We ran HSE06 with spin-orbit coupling where it matters, at 300 K on trigonal Ge₃₁Si in P3m1 (carriers: holes) and found that its m*_DOS,h (HSE06) is 0.43 m_0. We ran AMSET without the carriers' screening of phonons (r2SCAN's bands fitted to HSE06's, with spin-orbit coupling) on trigonal AsBrMgZn in P-3m1 (temperature: 900, bands: hse06, carriers: electrons, doping: 19) and found that its thermoelectric power from AMSET for 10¹⁹ electrons/cm³ at 900 K is -485 μV K⁻¹, its maximum n-type power factor at 900 K (AMSET) is 18.5 μW/(cm K²), its AMSET power factor at 900 K and optimal electron doping along the most favourable axis is 27.5 μW/(cm K²), its n-type power factor anisotropy at 900 K (AMSET, best-axis peak over worst-axis value at the same doping) is 59.4 and its maximum figure of merit zT under electron doping at 900 K using an assumed lattice thermal conductivity is 1.04. When PdAg6Sn4Si6As12 in I-43m is calculated with r²SCAN, the crystallographic density Dx is 5.74 g/cm³, the decomposition energy ΔEd (compound minus competing phases) is 77 meV atom⁻¹ and the cohesion energy is 3.37 eV/atom. We ran r²SCAN on monoclinic GeMnO₄ in P2/c and found that its shear elastic modulus is 151 GPa and its tensile modulus is 376 GPa. When the (010) face of monoclinic CuC₂H₆SeCl in P2₁/c is calculated with r2SCAN+rVV10 (remark: perhaps lowered by a distortion), the surface energy per unit area is 0.2 J m-2. When Co25Ni4 in I-43m is calculated with r²SCAN, the plasma frequency anisotropy ωp,mid/ωp,max along the principal axes is 1, the flat-surface absorptance averaged over the solar spectrum is 33 %, the daylight transmittance at a film thickness of 200 nm is 0.00 %, the LSPR quality factor −ε′/ε″ (λ = 555 nm) is 0.06, the 555 nm reflectivity is 56 % and the 555 nm reflectivity contrast between light polarizations is 0 points. We ran r²SCAN on cubic Bi₂Pt₃S₂ in I2₁3 and found that its rms Fermi velocity is 6.20 10⁵ m/s, its plasma energy along the a direction is 3.02 eV, its ωp (E ∥ b) is 3.02 eV and its plasma frequency along the c axis is 3.02 eV. When tetragonal Al₄Ge₂RhSr in P4/mmm is calculated with r2SCAN, with independent particles, the extinction coefficient k of the film at 365 nm is 3.00 and the optical constant n of the film at a wavelength of 365 nm is 2.67.